First-principles data

first intermediate (INT1) of the SiH2(GeH3)-GeH3 + H2F3⁻ reaction in water (Si–Ge bond cleavage, cluster model of SiGe), 3 further explicit waters, etchant at 1 mol/L, associative path; at this point: adduct; ωB97M-V/SMD//B3LYP-D4; Wiberg index of the scissile Si–Ge bond to the leaving group 0.95; central Si atomic charge (IAO) 0.60 e; IAO charge on the leaving Ge 0.17 e; Wiberg bond index of the newly formed Si–F bond 0.30
amorphous SiO2 surface with an OH density of 4.1 nm⁻², reaction [C2H3O2]* + Hf(MeCp)2Me2 → Me* + [C2H3O2]Hf(MeCp)2Me (Hf(MeCp)2Me2 = dimethylbis(methylcyclopentadienyl)hafnium) at a full inhibitor layer of acetic acid (bound by AcOH + OH* → C2H3O2* + H2O; 3.4 per nm²), surface cell area 1.45 nm²; r2SCAN+rVV10 (remark: not checked against measurements; one patch of a glass that a learned potential made; the separated products may be too high; the slab has a lower form); reaction energy from the separated reactants to the separated products -0.32 eV
the reaction MoH2(EtCp)* → MoH2* + (EtCp)* on Mo(110); harmonic transition-state theory on r2SCAN+rVV10//rev-vdW-DF2 (remark: the same calculation in rev-vdW-DF2 missed its lab check on barriers; a much lower path may exist; DFT didn't follow the whole path); decadic logarithm of the forward rate coefficient in s⁻¹ at 200 °C -2.6; decadic logarithm of the forward rate coefficient in s⁻¹ at 300 °C 0.1; decadic logarithm of the forward rate coefficient in s⁻¹ at 400 °C 2.0; log10 of the reverse rate coefficient in s⁻¹ per surface site at 300 °C, for unit coverages of the reacting species 1.0
gas-phase ion-pair formation e⁻ + PH2(NHMe) → PH(NHMe)⁺ + H⁻ + e⁻; r2SCAN-D4//ωB97X-D3(BJ) (remark: not checked against measurements); thermodynamic threshold (T = 0 K) 9.47 eV
H interstitial near the amorphous HfO2/amorphous Al2O3 interface, within amorphous Al2O3, 0.3 Å off interface 2, attached to 1 O in charge state q = +1, to 2 Hf in charge state q = -1; DFT-HSE06 (remark: one site in one model; a metastable level; not converged with the cell's size; this method missed its lab check; includes rebonding); vertical trap level ET − EV(a-HfO2) for charge 0 → -1 4.42 eV; reorganisation energy released in charge state -1 after vertical charge transition from 0 3.07 eV; vertical trap level ET − EV(a-HfO2) for charge -1 → 0 -0.04 eV; reorganisation energy released in charge state 0 after vertical charge transition from -1 1.38 eV; ΔQ (0/-1) 16.0 amu^½ Å
Cl_O defect in a-In-Ga-Zn-O with a cation ratio of In:Ga:Zn = 1:3:2, EF = E_CBM, chemical potentials from ½Cl2 and ½O2, O site with Ga–O bonds of 1.84 and 2.01 Å and Zn–O bonds of 1.98 and 2.16 Å before substitution; DFT-HSE06 (remark: a learned potential made the glass; not checked against measurements; one site in one model; a lower form of another sort isn't counted); E_f (q = +1) 3.11 eV
amorphous InGaZnO4 of low density (5.24 g/cm³), In atom (neighbours O at 2.08, 2.08, 2.23, 2.40 and 2.47 Å; nearest metal Zn at 2.98 Å; 3.77 Å from the defect) at an O vacancy holding one H (charge 0; as H on metal; the missing O was bonded to 2 Ga and 1 Zn; nearest metals Ga at 1.7 Å, Ga at 1.8 Å, Zn at 3.1 Å, Zn at 3.4 Å and In at 3.8 Å); LAK on r2SCAN geometries (remark: a learned potential made the glass; this form is never the stable one in HSE06); s contribution to the local spin moment in the PAW sphere 0.029 electrons; p-orbital spin population in the atom's PAW sphere 0.031 electrons; d-projected spin population within the atomic PAW sphere 0.009 electrons
(001)-oriented o-HfO2 (Pca2_1) between two shorted LaNiO3(001) electrodes terminated by NiO2 planes, 8 cation planes thick, cubic perovskite LaNiO3 strained to fit the film, abrupt single-domain model, polarization counted from cubic fluorite; LDA on r2SCAN+rVV10 geometries (remark: the same calculation in HSE06 missed its lab check; the electrode is strained by up to 6.6%; an electrode reconstructed; a band edge is near the Fermi level in r2SCAN+rVV10, so carriers may spill into the film); n-type SBH (polarization away from the interface) 4.19 eV; electron injection barrier at the electrode to which the polarization points 4.00 eV; Schottky barrier for holes ΦBp (P away from the contact) 0.09 eV; Schottky barrier for holes ΦBp (P toward the contact) 0.28 eV
β-Si3N4(0001) surface with 6.0 NH2 and 6.0 NH groups per nm², N atom (in C6H18N3Sn; bonded to 2 C and Sn; accepting an H bond from N; one of 3 alike) of the adsorbed product of the step N-H* + Sn(NMe2)4 → N-Sn(NMe2)3* + HNMe2, adsorbed at a surface density of 0.67 × 10¹⁴ per cm²; r2SCAN+rVV10 (remark: the product may have lower forms); interatomic distance between bonded N and C atoms 1.45 Å; interatomic distance between bonded N and Sn atoms 2.04 Å; acceptor···H separation in the H bond accepted from N–H 2.39 Å; height along the surface normal, measured from the adsorbate-free slab's topmost heavy atom 2.4 Å
oxidative attack by aqueous H2O2 on the Ge–H bond of the Ge model cluster GeH(GeH3)(OH)-H, oxidation in a single elementary step, 1 molar etchant, 3 more waters included explicitly; ωB97M-V/SMD//B3LYP-D4 (remark: this method missed its lab check; B3LYP-D4 and ωB97M-V disagree, so the saddle may be misplaced; probably too high, as this functional overestimates saddles with a long O-O bond; ωB97M-V's barriers for Ge and SiGe are far above those from measured etch rates); effective activation Gibbs energy at 25 °C (maximum rise above the lowest preceding minimum, reactants included) 159.7 kJ mol⁻¹; log10(k_Eyring/s⁻¹) per bond at 25 °C with 1 mol/L etchant -15.2; log10 of the dilute-limit bimolecular TST rate constant per bond in M⁻¹ s⁻¹ at 25 °C -15.2
amorphous HfO2 surface with an OH density of 6.7 nm⁻², H2O adsorbed on a full inhibitor layer of butylphosphonic acid (bound by BuPO3H2 + OH* → PC4H10O3* + H2O; 3.3 per nm²), supercell area 1.19 nm², p_gas = 10 Pa; transition-state theory on rev-vdW-DF2//r2SCAN+rVV10 (remark: r2SCAN+rVV10 missed its lab check on layers' densities and losses; includes a rearrangement of the surface; one patch of a glass that a learned potential made); log10 of the fractional coverage of physisorbed or chemisorbed intact molecules in equilibrium with the gas at 250 °C, not counting reactions -6.1
loss of one H atom from adsorbed CH3NH to the Ru(10-15) surface, leaving CH3N* and H*; rev-vdW-DF2; r(N···H) of the scissile bond in the transition structure 1.48 Å; absolute value of the transition-state imaginary frequency, frozen slab 1238 1/cm; Q_ads^TS (Bader, net) -0.51 e; ZPE(TS) − ZPE(reactant state) -0.24 eV